Calculated properties

* am-InGaZnO4, In atom (bonded to 5 O; to 6 O without the defect; 2.22 Å from the defect) at an O vacancy (charge 0; the missing O was bonded to 3 In and 1 Ga; nearest metals Ga at 1.4 Å, In at 1.9 Å, In at 2.2 Å, In at 2.6 Å and Ga at 3.4 Å): HSE06 on r2SCAN geometries (remark: such values missed their lab check, which had only other elements; a learned potential made the glass) ¹¹⁵In quadrupolar coupling constant C_Q -81 MHz
* a-SiO2 in the dried state (surface concentration of free OH: 1.4/nm²) with Si sites that are strained and exposed, reaction GeCl4 → GeCl3* + Cl* (opening one of the surface's Si-O bonds), surface cell area 1.45 nm², p = 10 Pa: transition-state theory on optB88-vdW//r2SCAN+rVV10 (remark: r2SCAN+rVV10 missed its lab check on sticking probabilities; one patch of a glass that a learned potential made; the slab has a lower form; with estimated vibrations) log10 k_fwd (k_fwd in s⁻¹, adsorbed reactant) at 250 °C 6.1